Task: estimate the MS-PBEl result for Zr3Te2 (I4/mmm, No. 139) (+3% biaxial strain in the (001) plane).
Answer: average DOS within approximately ±0.2 eV of the Fermi level 0.515 states/eV per atom

Q: What does PBEsol give for MnCu3Te4 (P-43m, No. 215)?
A: The average DOS within approximately ±0.2 eV of the Fermi level is 0.513 states/eV per atom, the DOS spin polarization near E_F is 31.16 %, the maximum local spin moment is 2.880 μB, the MCA energy density (+ easy axis, − easy plane) is 0.001 MJ/m³, the orbital moment of the most magnetic element is 0.089 μB and the G_Hill is 14.58 GPa.

Task: estimate the vdW-DF result for CoPd (Pmma) (+3% biaxial strain in the (001) plane).
Answer: average DOS within approximately ±0.2 eV of the Fermi level 1.197 states/eV per atom, Fermi velocity averaged over the Fermi surface 2.491 10⁵ m/s, DOS spin polarization near E_F -79.05 % and maximum local spin moment 1.890 μB
As measured, unstrained CoPd (phase not stated) has an ordered moment of 1.97 μB (for Co, neutron diffraction).

Task: estimate the LDA result for TiZrCN (R3m, No. 160).
Answer: average DOS within approximately ±0.2 eV of the Fermi level 0.297 states/eV per atom and Fermi velocity averaged over the Fermi surface 6.660 10⁵ m/s

Task: estimate the LDA result for FeCu2Ga3 (P4/mmm, No. 123).
Answer: average DOS within approximately ±0.2 eV of the Fermi level 0.259 states/eV per atom

Q: What does optB88-vdW give for V2CoNiSi2 (P-4m2, No. 115) (-1% biaxial strain in the (001) plane)?
A: The average DOS within approximately ±0.2 eV of the Fermi level is 1.068 states/eV per atom and the maximum local spin moment is 0.268 μB.

Q: What does r²SCAN give for Fe6GaTl (P4/mmm, No. 123) (+1.5% biaxial strain in the (001) plane)?
A: The average DOS within approximately ±0.2 eV of the Fermi level is 0.583 states/eV per atom, the DOS spin polarization near E_F is -38.84 %, the maximum local spin moment is 2.758 μB, the orbital moment of the most magnetic element is 0.064 μB, the elastic strain energy is 2.041 meV per atom and the average in-plane normal stress (+ tensile, − compressive) is 1.248 GPa.

Task: estimate the HSEsol result for TiPdSi (P63mc, No. 186).
Answer: average DOS within approximately ±0.2 eV of the Fermi level 0.271 states/eV per atom, G_Hill 78.94 GPa, Young's modulus (Voigt–Reuss–Hill average) 205.8 GPa, relative energy E_rel (reference: Pnma structure) 130.8 meV per atom, ν_VRH 0.304 and polycrystalline longitudinal elastic wave velocity v_l 6.388 km s⁻¹

Task: estimate the rev-vdW-DF2 result for TaTiSe4 (P2/m, No. 10).
Answer: average DOS within approximately ±0.2 eV of the Fermi level 0.478 states/eV per atom

Task: estimate the r²SCAN result for Ru4Cu3Al3 (Cm, No. 8) (-0.8% biaxial strain in the (001) plane).
Answer: average DOS within approximately ±0.2 eV of the Fermi level 0.860 states/eV per atom, elastic strain energy 1.059 meV per atom and average in-plane normal stress (+ tensile, − compressive) -1.569 GPa

Task: estimate the r2SCAN+rVV10 result for V2WFe (Fm-3m, No. 225).
Answer: average DOS within approximately ±0.2 eV of the Fermi level 0.400 states/eV per atom

Q: What does LDA give for Y3CuSe6 (P-1, No. 2)?
A: The average DOS within approximately ±0.2 eV of the Fermi level is 0.229 states/eV per atom.

Task: estimate the r²SCAN result for CdAuP (P63/mmc, No. 194).
Answer: average DOS within approximately ±0.2 eV of the Fermi level 0.286 states/eV per atom

Task: estimate the r²SCAN result for CaCuF6 (R-3) (remark: doubtful: the average over energy may be far from the value at the Fermi level itself, and can even change the other way).
Answer: average DOS within approximately ±0.2 eV of the Fermi level 0.646 states/eV per atom

Task: estimate the HSE06 result for BSe (Fm-3m, No. 225).
Answer: average DOS within approximately ±0.2 eV of the Fermi level 0.221 states/eV per atom and Fermi velocity averaged over the Fermi surface 17.08 10⁵ m/s

Task: estimate the HSE06 result for V4Mo3Ru2 (P-3m1, No. 164).
Answer: average DOS within approximately ±0.2 eV of the Fermi level 0.435 states/eV per atom

Task: estimate the LDA result for Pd3Ag2Sn (Cmmm, No. 65).
Answer: average DOS within approximately ±0.2 eV of the Fermi level 0.282 states/eV per atom

Q: What does r²SCAN give for Ag7Al (Fmmm, No. 69) (+4.5% shear strain between [010] and [100])?
A: The average DOS within approximately ±0.2 eV of the Fermi level is 0.271 states/eV per atom, the elastic strain energy is 5.389 meV per atom and the shearing stress (τ) is 2.309 GPa.

Task: estimate the SCAN result for IrCoCu2Al6 (P3m1, No. 156).
Answer: average DOS within approximately ±0.2 eV of the Fermi level 0.246 states/eV per atom

Task: estimate the r²SCAN result for Au2CuGe4 (R-3m).
Answer: average DOS within approximately ±0.2 eV of the Fermi level 0.378 states/eV per atom

Task: estimate the r2SCAN+SOC result for Ca5PdAg4 (P4/mmm, No. 123) (+0.5% uniaxial strain along [100]).
Answer: average DOS within approximately ±0.2 eV of the Fermi level 0.575 states/eV per atom, elastic strain energy 0.124 meV per atom and uniaxial stress (tension positive) 0.201 GPa

Task: estimate the MS1 result for Pt2Si3 (P63/mmc, No. 194) (+3% biaxial strain in the (10-10) plane, other dimensions held).
Answer: average DOS within approximately ±0.2 eV of the Fermi level 0.308 states/eV per atom, elastic strain energy 35.04 meV per atom and average in-plane normal stress (+ tensile, − compressive) 10.97 GPa

Q: What does r2SCAN+SOC give for Sc2BiS (R-3m, No. 166)?
A: The average DOS within approximately ±0.2 eV of the Fermi level is 0.518 states/eV per atom.

Q: What does PBEsol give for Y2Cu2Se (P-6m2, No. 187)?
A: The average DOS within approximately ±0.2 eV of the Fermi level is 0.590 states/eV per atom.

Q: What does rVV10 give for GaNbCN (P-6m2, No. 187) (on the lattice of ScNbCN)?
A: The average DOS within approximately ±0.2 eV of the Fermi level is 0.582 states/eV per atom.

Task: estimate the r²SCAN result for PtAu2AgIn2 (R3m, No. 160) (at 6 GPa).
Answer: average DOS within approximately ±0.2 eV of the Fermi level 0.349 states/eV per atom

Task: estimate the MS1 result for WTa2 (P-1, No. 2).
Answer: average DOS within approximately ±0.2 eV of the Fermi level 0.929 states/eV per atom

Q: What does r²SCAN give for ZrBi2Sb (Cmc21, No. 36)?
A: The average DOS within approximately ±0.2 eV of the Fermi level is 0.433 states/eV per atom, the G_Hill is 37.70 GPa, the Young's modulus (Voigt–Reuss–Hill average) is 95.62 GPa, the ν_VRH is 0.268, the polycrystalline longitudinal elastic wave velocity v_l is 3.511 km s⁻¹ and the transverse sound velocity v_t of the polycrystalline aggregate is 1.976 km s⁻¹.

Q: What does BLYP give for Hf3Rh (Pm-3n, No. 223)?
A: The average DOS within approximately ±0.2 eV of the Fermi level is 1.264 states/eV per atom.

Q: What does r²SCAN give for TiNi7 (P-6m2, No. 187) (remark: doubtful)?
A: The average DOS within approximately ±0.2 eV of the Fermi level is 1.327 states/eV per atom, the G_Hill is 74.48 GPa, the Young's modulus (Voigt–Reuss–Hill average) is 199.9 GPa, the elastic stiffness constant C11 is 321.8 GPa, the elastic stiffness constant C12 is 166.8 GPa and the elastic stiffness constant C13 is 144.0 GPa.

Task: estimate the HSE06 result for HfNi4S4 (I-42m) (+1% biaxial strain in the (110) plane).
Answer: average DOS within approximately ±0.2 eV of the Fermi level 0.568 states/eV per atom, elastic strain energy 0.821 meV per atom and average in-plane normal stress (+ tensile, − compressive) 0.830 GPa

Task: estimate the PBEsol+SOC result for PuAl2 (Fd-3m, No. 227) (remark: not the ground state).
Answer: average DOS within approximately ±0.2 eV of the Fermi level 1.910 states/eV per atom, maximum local spin moment 4.756 μB and magnitude of the largest atomic orbital magnetic moment 2.179 μB